Within DFT (LDA), P42/nmc tetragonal ZrO2 containing 6.25% germanium and 6.25% titanium on the metal sites (stress-free, one quasi-random Zr28Ge2Ti2O64 cell) (remark: the same calculation in r2SCAN+rVV10 missed its lab check) is found to have a tr(ε^S)/3 (static, relative) of 38.1, a lowest principal static dielectric constant at constant strain of 23.0, a middle eigenvalue of the static dielectric tensor at fixed strain of 43.6 and a maximum principal value of the clamped static dielectric tensor (constant strain) of 47.7.

Within DD-RSH-CAM, a substitutional Pd impurity at the Ti site in tetragonal barium titanium oxide (remark: the perfect host is probably unstable at 0 K; a further charge may be stable) is found to have a highest stable charge q of 0.00 e.

An O atom (neighbours Ga at 1.90 Å (which has 4 O), Ga at 1.93 Å (4 O), Zn at 2.04 Å (4 O), In at 2.33 Å (5 O); 3.16 Å from the defect) at an O vacancy (charge 0; the missing O was bonded to 2 In and 2 Zn; nearest metals In at 1.5 Å, Zn at 1.8 Å, Zn at 2.2 Å, Ga at 3.0 Å and In at 3.1 Å) in amorphous indium gallium zinc oxide with an atomic ratio of In:Ga:Zn = 1:1:4 was studied in LAK on r²SCAN geometries (remark: such values missed their lab check; a learned potential made the glass), where its ¹⁷O C_Q equals -2.66 MHz and its electric-field-gradient (EFG) asymmetry η equals 0.82.

Within DFT-r2SCAN, a Zn atom (bonded to 4 O; 3.28 Å from the defect) at an O vacancy (charge 0; the missing O was bonded to 2 Ga and 1 Zn; nearest metals Ga at 1.4 Å, Zn at 1.8 Å, Ga at 2.0 Å, Zn at 3.1 Å and Zn at 3.2 Å) in Ga-Zn-O in the amorphous phase (Ga:Zn at. ratio 1:1) (remark: such values missed their lab check; a learned potential made the glass) is found to have a ⁶⁷Zn NMR quadrupolar coupling parameter C_Q of -27.1 MHz and an electric-field-gradient (EFG) asymmetry η of 0.61.